Calculated properties

compound	case	functional	remark	length of the new N-Al bond in the product [Å]
F-terminated α-Al2O3(0001) (10.2 F/nm²)	ligand transfer F* + Ga(NMe2)3 → NMe2* + GaF(NMe2)2, which hands NMe2 to a top Al atom (originally bonded to 2 O and 2 F), surface area of 1.37 nm² per cell	r2SCAN+rVV10	the starting site has a lower form	1.74